Simulation summary

According to rev-vdW-DF2, HCHO* → HCO* + H* on Mo(110) (remark: not checked against measurements) has a reaction energy (each species adsorbed separately) of -0.46 eV.
At the rev-vdW-DF2 level, CH3CH2C(O)CHCHCHCH* → CH3CH2C(O)CHCHCHC* + H* on Ru(0001) (remark: not checked against measurements) shows a reaction energy (each species adsorbed separately) of -0.33 eV.